DFT results

We ran r2SCAN on ScMnNiPt (F-43m) and found that its magnetic moment is 1.23 μB per atom.